Computed values

Compound  Space group  Case  Theory  Calculated band gap [eV]  measured
LaPd5  P6/mmm  -  GGA-PBE  0.0  -
GaS  -  sheet, +1.6% uniaxial strain along a shortest lattice vector  HSE06@PBE  3.4  -
GaAl2PAs2  I-4m2  +3% biaxial strain in the (001) plane, other dimensions held  PBE0@PBE  2.2  -
ZrHfSi2  P21/m  (001) in-plane biaxial strain of +1%  optB86b-vdW  0.0  -
Cd2MgSeTe2  P3m1  -  HSE  1.3  -
SnGaLu  Imma  3 GPa  GGA-PBE  0.0  -
antifluorite Rb2Se  Fm-3m  -  GGA-PBEsol  1.8  -
In4TeSe2S  Fmm2  -4.5% (001) biaxial strain, out-of-plane dimension fixed  LDA  0.0  -
ceria (CeO2)  -  -  GGA-PBEsol  1.9  band gap = 3.2 eV (bulk)
Ta2SrLi2S7  I4/mmm  lattice parameters set to Li2SrTa2Se7 values  GGA-PBEsol  0.0  -
Nb2AsP  Imm2  (001) in-plane biaxial strain of -0.75%  LDA  0.0  -
Cu3PAs  Cmme  -  HSE  0.0  -